DFT results

formula  case  method  remark  C_Q(²H) [MHz]  quadrupole asymmetry parameter η
amorphous InGaZnO4 (a-InGaZnO4)  H atom (of a hydroxyl; nearest O at 0.973 and 2.30 Å; its O has Ga at 1.88 Å (which has 4 O), Zn at 2.10 Å (5 O), Zn at 2.23 Å (5 O)) at interstitial H (charge +1; as a hydroxyl; nearest metals Ga at 2.4 Å, Zn at 2.5 Å, Zn at 2.7 Å, Zn at 2.8 Å and Ga at 2.9 Å)  HSE06 on r2SCAN geometries  such values missed their lab check, which had only other elements; a learned potential made the glass; includes a lasting rearrangement of the glass  0.275  0.05